Calculated properties

At the RPBE//r2SCAN+rVV10 level, the reaction MoO2Cl2 → MoO2Cl* + Cl* (dissociative adsorption) on uncovered Ge(100)-p(2×2) with buckled surface dimers (1.28 nm² cell) (remark: r2SCAN+rVV10 missed its lab check on barriers; its electronic state is in doubt) shows a reverse barrier of 0.75 eV.
According to rev-vdW-DF2//r2SCAN+rVV10, the etch step *In + *AsH2 + HF(g) → *In-F + AsH3(g) (HF turning AsH2 into AsH3, with its F going to In; once the site has reacted with 2 HF) on pristine In0.5Ga0.5As(110) (1.46 nm² cell) (remark: not checked against measurements; a higher saddle may lie on the way; the alloy is an ordered stand-in; the barrier may be largely the molecule's release from another site; the saddle covers only a later part of the step; the saddle covers only part of the step) has a reverse activation energy relative to the adsorbed products of 0.69 eV.
According to HISS, an As dangling bond (backed by one As, one Ga and one In) near the interface of Al2O3 on As-terminated In0.5Ga0.5As(001) (1.4 Å into the In0.5Ga0.5As from interface 2, the lower As-terminated (001) face of In0.5Ga0.5As against Al2O3, total charge 0, reaction: As-H → H in one of that atom's back bonds) (remark: one path at one site in one model; the bonds that change differ from those named; not checked against measurements) has a reverse barrier of 1.67 eV.
According to HSE06-D3(BJ)//r2SCAN+rVV10, the etch step (*N)SiF3 + HCl(g) + H2O(g) → *NH + H2O(g) + SiClF3(g) (HCl breaking the last Si-N back bond, with H2O as the proton's relay; once the site has reacted with 2 HF; the site also has a dative bond) on β-Si3N4(0001) terminated with 6.0 NH2/nm² and 6.0 NH/nm² (1.50 nm² cell) (remark: r2SCAN+rVV10 missed its lab check on barriers; a higher saddle may lie on the way; other bonds change too; the by-product is still bonded; the reference surface relaxed to a lower form; the saddle covers only a later part of the step; the saddle covers only part of the step) has a reverse activation energy from the adsorbed products of 1.02 eV.
At the RPBE//r2SCAN+rVV10 level, the reaction O-Ti(NEtMe)3* + H2O → O-Ti(NEtMe)2(OH)* + HNEtMe (co-reactant's ligand exchange; following O-H* + Ti(NEtMe)4 → O-Ti(NEtMe)3* + HNEtMe; the grafted Ti is bonded to one O of the surface) on hydroxylated anatase TiO2(001) (4.7 terminal OH nm⁻²) (1.28 nm² cell) (remark: r2SCAN+rVV10 missed its lab check on barriers; a barrierless path may exist; a higher saddle may lie on the way; the saddle covers only a later part of the step; the saddle covers only part of the step; the starting surface has a lower form) shows a reverse barrier from an intermediate of 0.26 eV.
At the RPBE level, C_2O≡Si• near the interface of SiO2 on 3C-SiC(001) (0.8 Å into the 3C-SiC from interface 1, total charge 0, reaction: Si• + H2 → Si-H + H) (remark: one path at one site in one model; the products have a lower arrangement; no saddle lies above both ends; the same calculation in HSE06 missed its lab check) shows a reverse barrier of 0.00 eV.
At the rev-vdW-DF2//r2SCAN+rVV10 level, the reaction O-GaEt2* + H2O → O-GaEt(OH)* + C2H6 (co-reactant's ligand exchange; following O-H* + GaEt3 → O-GaEt2* + C2H6; the grafted Ga is bonded to one O and one OH of the surface) on hydroxylated monoclinic HfO2(-111) with 2.3 terminal and 2.3 bridging OH/nm² (1.31 nm² cell) (remark: r2SCAN+rVV10 missed its lab check on barriers; a higher saddle may lie on the way; the barrier may be largely the molecule's release from another site; the saddle covers only a later part of the step; the saddle covers only part of the step) shows a reverse activation energy from the adsorbed products of 1.83 eV.
At the HSE06-D3(BJ)//r2SCAN+rVV10 level, the etch step *GaBr + HBr(g) → *GaBr-Br + H (on 1 As), where Br is shared with Ga (HBr splitting its H-Br bond; once the site has reacted with 1 HBr) on pristine GaAs(110) (1.35 nm² cell) (remark: not checked against measurements; a barrierless path may exist; a higher saddle may lie on the way; the molecule first splits at other atoms; the saddle covers only a later part of the step; the saddle covers only part of the step) shows a reverse barrier of 0.02 eV.
At the rev-vdW-DF2//r2SCAN+rVV10 level, the reaction O-Mn(C5H5)* + N2H4 → O-Mn(NHNH2)* + CpH (co-reactant's ligand exchange; following O-H* + MnCp2 → O-Mn(C5H5)* + CpH; the grafted Mn is bonded to one O and one OH of the surface) on low-cristobalite SiO2(101) with 4.9 single silanol groups per square nanometre (1.63 nm² cell) (remark: r2SCAN+rVV10 missed its lab check on barriers; other bonds change too; the reference surface isn't in its lowest form) shows a reverse activation energy from the adsorbed products of 0.55 eV and an effective energy barrier including the desorption step (largest climb from any state to any later state) of 1.23 eV.
At the HSE06-D3(BJ)//r2SCAN+rVV10 level, the etch step (*Si)SiF3 → *SiF + SiF2(g) (SiF2 leaving; once the site has reacted with 2 HF) on Si(110) with a single hydrogen atom chemisorbed on each first-layer silicon atom (1.25 nm² cell) (remark: r2SCAN+rVV10 missed its lab check on barriers; a lower path may exist; may include the relief of strain in an etched pit) shows a reverse activation energy relative to the adsorbed products of 1.13 eV.
According to r2SCAN+rVV10, a Ge dangling bond (backed by two Ge and one O) near the interface of GeO2 on Ge(001) (0.9 Å into the Ge from interface 1, total charge 0, reaction: among the atoms of Ge-H + HCl, a step that breaks Ge-H and O-H and forms Ge-Cl and H-H) (remark: one path at one site in one model; a more direct path may be much lower; the products have a lower arrangement; not checked against measurements) has a reverse barrier of 0.14 eV.
At the RPBE level, a Ga dangling bond (backed by three N) near the interface of SiO2 on the polar faces of Al0.25Ga0.75N (0.6 Å into the Al0.25Ga0.75N from interface 1, the metal face, (0001), of Al0.25Ga0.75N against SiO2, total charge 0, reaction: among the atoms of Ga• + HF, a step that breaks F-H and forms Al-F and O-H) (remark: one path at one site in one model; a more direct path may be much lower; an end point may not be fully relaxed; a doubtful saddle; no saddle lies above both ends; more than one step, with one saddle converged; the path dips below its end; not checked against measurements) shows a reverse barrier of 0.88 eV.
At the RPBE//r2SCAN+rVV10 level, the etch step (*Si)GeF3 + *Ge-F → *Si + *Ge + GeF4(g) (GeF4 leaving, with a neighbour's F; once the site has reacted with 2 F2) on Si0.5Ge0.5(100)(2×1) with two F per dimer (one on each atom) (at the Ge that starts bonded to F at 1.70, F at 1.76, F at 1.76, F at 2.27 and Si at 2.37 Å, whose 2.37 Å bond breaks, 1.22 nm² cell) (remark: r2SCAN+rVV10 missed its lab check on barriers; a higher saddle may lie on the way; may include the relief of strain in an etched pit; one random arrangement of the alloy; the saddle covers only a later part of the step; the saddle covers only part of the step) shows a reverse activation energy relative to the adsorbed products of 0.76 eV.
According to r2SCAN+rVV10, the etch step *Zn + *OH + HF(g) + NH3(g) → *Zn-F + H2O(g) + NH3(g) (HF turning OH into H2O, with NH3 as the proton's relay, with its F going to Zn) on a-InGaZnO4, surface OH number density = 6.9 per nm² (1.16 nm² cell) (remark: not checked against measurements; a higher saddle may lie on the way; one patch of a glass that a learned potential made; the product is barely a minimum; the saddle covers only a later part of the step; the saddle covers only part of the step; the surface is metastable, as it has a lower form) has a reverse activation energy from the adsorbed products of 0.00 eV.
According to r2SCAN meta-GGA, Ge_2O≡Ge dangling bond near the Ge(001)/Al2O3 interface (0.3 Å into the Ge from interface 2, the lower (001) face of Ge against Al2O3, total charge 0, reaction: Ge-H → bare Ge + H on a nearby anion) (remark: one path at one site in one model; the products have a lower arrangement; not checked against measurements) has a reverse barrier of 0.38 eV and an energy of the final state relative to the initial state of 0.07 eV.
At the HSE06 hybrid DFT level, an O vacancy near the interface of amorphous HfO2 on amorphous SiO2 (5.6 Å into the amorphous HfO2 from interface 2, total charge +1, reaction: H in the O vacancy → the vacancy + H on a nearby anion) (remark: one path at one site in one model; the products have a lower arrangement; not checked against measurements) shows a reverse barrier of 0.54 eV and an energy of the final state relative to the initial state of 2.60 eV.
According to RPBE//r2SCAN+rVV10, the etch step *Ga + *PH2 + HBr(g) → *Ga-Br + PH3(g) (HBr turning PH2 into PH3; once the site has reacted with 2 HBr) on clean GaP(110) surface (1.25 nm² cell) (remark: not checked against measurements; a higher saddle may lie on the way; the saddle covers only a later part of the step; the saddle covers only part of the step) has a reverse activation energy from the adsorbed products of 0.68 eV.
According to r2SCAN meta-GGA, an O-vacancy defect near the Al-doped HfO2/SiO2/Si(001) interfaces (0.8 Å into the amorphous SiO2 from interface 2, the first interface of SiO2 with HfO2, total charge +1, reaction: among the atoms of Si-H-Si, a step that breaks Si-H, O-Si and Hf-O and forms Si-Si, O-Hf, O-Hf, O-H, O-Hf and O-Al) (remark: one path at one site in one model; a more direct path may be much lower; the products have a lower arrangement; not checked against measurements) has a reverse barrier of 1.47 eV.
According to r2SCAN meta-GGA, a near-interface Ge dangling bond with three Ge back-bonds at HfO2/Ge(001) (0.7 Å into the Ge from interface 2, the lower (001) face of Ge against HfO2, total charge 0, reaction: Ge-H + H′2 → Ge-H′ + HH′) (remark: one path at one site in one model; an end point may not be fully relaxed; more than one step, with one saddle converged; not checked against measurements) has a reverse barrier of 1.20 eV.
At the LC-ωPBE level, a silicon dangling bond with two O back-bonds and one Si back-bond near the SiO2/Si(111) interface (1.4 Å into the amorphous SiO2 from interface 1, total charge 0, reaction: Si• + NH3 → Si-NH2 + H) (remark: one path at one site in one model; the bonds that change differ from those named; the released atom ends up bonded, not free; only one step of a longer route, starting from an intermediate; not checked against measurements) shows a reverse barrier of 0.48 eV.
At the r2SCAN+rVV10 level, the reaction W(CO)6 → W(CO)5* + CO* (dissociative adsorption) on TiN(100) clean surface (1.16 nm² cell) (remark: this method missed its lab check on barriers; a higher saddle may lie on the way; its electronic state is in doubt; the saddle covers only a later part of the step; the saddle covers only part of the step; the saddle may be that of another motion) shows a reverse barrier of 0.66 eV.
According to RPBE//r2SCAN+rVV10, the reaction O-H* + ZnEt2 → O-ZnEt* + C2H6 (first ligand exchange) on GaN(0001), with OH on three in four of the top Ga atoms and H2O on the rest (1.05 nm² cell) (remark: r2SCAN+rVV10 missed its lab check on barriers; a higher saddle may lie on the way; other bonds change too; the polar slab has an unscreened field; the saddle covers only a later part of the step; the saddle covers only part of the step) has a reverse activation energy from the adsorbed products of 0.22 eV.
At the HISS level, an interfacial Si dangling bond with two Si and one Ge neighbours at HfO2/SiO2 on Si0.75Ge0.25(001) coherently strained to Si (0.4 Å into the Si0.75Ge0.25 from interface 1, the upper (001) face of Si0.75Ge0.25 against SiO2, total charge 0, reaction: Si-H + HF → Si-F + H2) (remark: one path at one site in one model; not checked against measurements) shows a reverse barrier of 2.68 eV.
At the HISS level, near-interface oxygen vacancy in a-Hf0.5Zr0.5O2/a-SiO2 (1.2 Å into the amorphous Hf0.5Zr0.5O2 from interface 1, total charge 0, reaction: the O vacancy + H2 → 2 H on its cations) (remark: one path at one site in one model; may include a change elsewhere in the stack; not checked against measurements) shows a reverse barrier of 2.17 eV.
At the HSE06 hybrid DFT level, near-interface trivalent silicon (two N back bonds, one O back bond), Si4O5N2 on Si(001) (1.9 Å into the amorphous Si4O5N2 from interface 1, total charge 0, reaction: Si-H + H2S → Si-SH + H2) (remark: one path at one site in one model; an end point may not be fully relaxed; the products have a lower arrangement; not checked against measurements) shows a reverse barrier of 2.04 eV and an energy of the final state relative to the initial state of 0.26 eV.